Computed values

[r²SCAN+rVV10] bare NiAl(110), Si atom (bonded to F and 3 C) of intact adsorbed SiMe3F, coverage 1.08 per nm²: length of the Si–F bond = 1.67 angstrom, length of the Si–C bond = 1.85 angstrom, height relative to the topmost heavy atom of the surface before adsorption = 3.7 angstrom
[r²SCAN+rVV10] β-Si3N4(0001) with 6.0 F and 6.0 NH per nm², surface Si atom (bonded to F and 2 N, and to F of the adsorbate; 0.4 Å below the adsorbate-free surface's top heavy atom) beside reacted F2 (split into F (on N) and F (on Si)), coverage 0.67 per nm² (remark: other products may be lower): length of the Si–F bond = 1.59 angstrom, shortest Si–N bond = 1.70 angstrom, longest Si-N bond distance = 1.71 angstrom, d(Si–F_ads) = 1.59 angstrom
[r²SCAN+rVV10] Si(100)-(2×1), with one F on each dimer atom, surface Si atom (bonded to F and 3 Si, and to N of the adsorbate; 1.2 Å below the adsorbate-free surface's top heavy atom) beside intact adsorbed pyridine, coverage 0.85 per nm² (remark: at best metastable, as a reacted form is lower): length of the Si–F bond = 1.70 angstrom, shortest Si–Si bond length = 2.39 angstrom, Si-Si bond length (max) = 2.53 angstrom, d(Si–N_ads) = 1.93 angstrom
[r²SCAN+rVV10] am-SiO₂ with a surface F concentration of 4.1 at./nm², surface Si atom (bonded to F and 2 O, and to C of the adsorbate; 1.2 Å below the adsorbate-free surface's top heavy atom) beside reacted AlMe2Cl (split into CH3AlCl (on O) and CH3 (on Si)), coverage 0.69 per nm² (remark: one small patch, and a learned potential made the glass; the surface is metastable, as it has a lower form; other products may be lower): length of the Si–F bond = 1.61 angstrom, shortest Si–O bond = 1.62 angstrom, longest Si-O bond distance = 1.63 angstrom, d(Si–C_ads) = 1.82 angstrom
[r²SCAN+rVV10] gaseous silicon difluoride (SiF2), Si atom (bonded to 2 F), isolated molecule: length of the Si–F bond = 1.60 angstrom
[r²SCAN+rVV10] O(2×1)/Mo(110) with threefold-hollow adsorption at θ_O = 0.5, Si atom (in F3Si; bonded to 3 F, and to O of the surface) of reacted SiF4 (split into F3Si (on O) and F (on Mo)), coverage 0.89 per nm² (remark: other products may be lower): length of the Si–F bond = 1.56 angstrom, interatomic distance of the Si-O bond (adsorbate to substrate) = 1.63 angstrom, height relative to the topmost heavy atom of the surface before adsorption = 1.9 angstrom
[PBEsol at r²SCAN's lattice] monoclinic hafnium oxide, Si_Hf-Fᵢ associate, charge -1, C1 symmetry: Si-F bond distance at the defect site = 1.541 angstrom